LDA predicts that a Zn(Cd) center in CdHg3Se4 (No. 121) (1-in-4 replacement) (remark: doubtful: it includes the strain energy of another functional's geometry) has an energy of substitution of -0.05 eV.

r2SCAN gives In substituting for Zn (site 1 of 4) in Mg3HgZn4Te8 (P3m1) (1 in 12) (remark: doubtful) an energy of substitution of 0.93 eV.

r2SCAN+rVV10 gives Cu substituting for Co in CsCl-type CoSi (Pm-3m) (1 in 16) (remark: doubtful: it includes the strain energy of another functional's geometry) an energy of substitution of 1.95 eV.

r2SCAN+rVV10 gives a Ru(Cu) center in orthorhombic copper germanium selenide (No. 44) (1-in-10 replacement) an energy of substitution of 1.83 eV.

MS1 gives Ir substituting for Pt in PtAl5 (I4/mcm) (1 in 4) an energy of substitution of 0.14 eV.

r2SCAN predicts that a Bi(Si) center (site 1 of 2) in β-B3Si (1-in-16 replacement) has an energy of substitution of 2.86 eV.

r2SCAN predicts that an Al(B) center (site 1 of 3) in Nb2B3 (No. 15) (1-in-30 replacement) has an energy of substitution of 3.42 eV.

r2SCAN predicts that Bi substituting for Mo in WMoS2Te2 (R3m) (1 in 4) (remark: doubtful: it includes the strain energy of another functional's geometry) has an energy of substitution of 4.38 eV.

r2SCAN+rVV10 predicts that P substituting for Se (site 2 of 2) in La8GeSe7 (I4/mmm) (1 in 14) has an energy of substitution of 0.60 eV.

HSE06 gives a Rh(Fe) center in LiLa2FeO6 (No. 148) (1-in-4 replacement) (remark: not the ground state) an energy of substitution of 2.08 eV.

r2SCAN gives a Sc(Nb) center in lithium niobite (LiNbO2) (1-in-8 replacement) an energy of substitution of -0.23 eV.

r2SCAN gives a Cd(Al) center (site 2 of 4) in GaAl4BP6 (No. 1) (1-in-8 replacement) an energy of substitution of 2.07 eV.